Simulation summary

| formula | case | method | remark | result |
|---|---|---|---|---|
| ordinary Si-Si bond close to the interface of SiO$_{2}$ with Si$_{0.5}$Ge$_{0.5}$(001) coherently strained to Si | 1.4 Å into the Si0.5Ge0.5 from interface 1, at a site bonded to 1 Ge + 1 O + 2 Si | TASK | one site in one model; one charge is only metastable; the same calculation in HSE06 missed its lab check | +2/0 CTL relative to the Si$_{0.5}$Ge$_{0.5}$ VBM -1.56 eV; 0/-1 CTL relative to the Si$_{0.5}$Ge$_{0.5}$ VBM 0.77 eV |
| interstitial H near the Si$_{0.5}$Ge$_{0.5}$/Si(001) heterointerface, Si$_{0.5}$Ge$_{0.5}$ coherent with the Si substrate | 7.4 Å into the Si0.5Ge0.5 from interface 1, bonded to 1 Ge + 1 Si at charge +1, bonded to 1 Si at charge -1 | TASK | one site in one model; a metastable level in HSE06; the same calculation in HSE06 missed its lab check | +1/0 CTL relative to the Si$_{0.5}$Ge$_{0.5}$ VBM 0.43 eV |